Computed values

crystal  system  functional  remark  result
amorphous SiO2 bearing 2.1 trimethylsiloxy (OSiMe3) groups and 2.1 OH per nm²  O atom (in C7H6O; bonded to C, and to Si of the surface) of reacted benzaldehyde (turned into C8H9O (with CH3 from the slab, on Si)), adsorbate coverage of 0.69 per nm²  r²SCAN ΔSCF on r²SCAN+rVV10 geometries  its lab check passed, but had no case like this; one small patch, and a learned potential made the glass; the surface is metastable, as it has a lower form; other products may be lower  binding energy E_b of the oxygen 1s level with respect to the vacuum level of the surface without adsorbates (calibrated to one measured line) 536.78 eV; ΔE_B(O 1s) relative to the substrate line -0.80 eV; initial-state component of the O 1s binding energy shift with respect to the substrate line -0.65 eV; screening component of the substrate-referenced oxygen 1s binding-energy shift -0.15 eV
hydroxylated monoclinic HfO2(-111), with 2.3 terminal OH and 2.3 bridging OH per nm²  surface O atom (bonded to 2 Hf, and to Ti of the adsorbate; 0.5 Å below the adsorbate-free surface's top heavy atom) beside intact adsorbed TiI4, coverage 0.76 per nm²  PBEsol ΔSCF on r²SCAN+rVV10 geometries  its lab check passed, but had no case like this; a bond of the surface opens  binding energy E_b of the oxygen 1s level with respect to the vacuum level of the surface without adsorbates (calibrated to one measured line) 536.02 eV; ΔE_B(O 1s) relative to the substrate line 0.67 eV